According to rev-vdW-DF2, NbAsS in Immm has a density of states within about 0.2 eV of the Fermi energy of 0.766 states/eV per atom.
At the PET-MAD-S 1.6 (machine-learned potential) level, NbNS in Immm shows a minimum optical phonon frequency ω_min at the Γ point (imaginary modes negative) of 122.6 cm⁻¹.
At the PET-MAD-S 1.6 (machine-learned potential) level, Cs4InF5 in I4 shows an enthalpy of formation of -2.66 eV/atom.
According to PET-OMat-S (machine-learned potential), TaMoAu in Cmmm has a bulk elastic modulus of 202 GPa.
According to MACE-MPA-0 (machine-learned potential), InGaBAlP4 in Pm has an average volume per atom of 19.8 Å^3/atom.
At the AM05 level, CuGaW2O6 in R3 shows a calculated Eg of 0.00 eV.
At the GGA-PBEsol level, NiAg2SnTe4 in I-42m shows a density of states within about 0.2 eV of the Fermi energy of 0.623 states/eV per atom.
At the HSE06 level, CoB in P63/mmc shows a density of states within about 0.2 eV of the Fermi energy of 0.120 states/eV per atom.
At the LDA level, RhIr4Al5 in P4/mmm (remark: doubtful: it includes the strain energy of another functional's geometry) shows an enthalpy of formation of -0.95 eV/atom.
At the HSE06+D3(BJ) level, LaBr2I in R-3m shows an effective mass of electrons of 0.98 m_0.
According to r²SCAN, Ba3Sr3SSe3Te2 in Cm (remark: doubtful) has an effective mass of electrons of 0.41 m_0.
According to PET-OMat-S (machine-learned potential), Zr3Co6AlIn2 in Immm has a Voigt–Reuss–Hill shear modulus of 76.13 GPa, a polycrystalline Young's modulus (Hill) of 193.9 GPa, a highest Γ-point phonon frequency of the simulation cell of 293.2 cm⁻¹, a mixing energy relative to ZrCo2Al and ZrCo2In in the Fm-3m structure of 1.472 meV per atom, a Poisson's ratio from the Hill-averaged bulk and shear moduli of 0.274 and an aggregate compressional wave velocity VP of 5.467 km s⁻¹.
According to MACE-MPA-0 (machine-learned potential), OsSi2 in Fm-3m (constrained to the FeSi2 lattice) has a minimum optical phonon frequency ω_min at the Γ point (imaginary modes negative) of 365.7 cm⁻¹.
According to GGA-PBEsol, Sr4MgAsP7 in Cm has an average volume per atom of 24.3 Å^3/atom.
According to GFN1-xTB (tight binding), rock-salt InN ([110]–[001] shear strain: +6.75%) has a minimum optical phonon frequency ω_min at the Γ point (imaginary modes negative) of 250.0 cm⁻¹.
According to HSE06, InAl4P5 in R3m (+1% biaxial strain in the (0001) plane, other dimensions held) has a calculated Eg of 1.90 eV.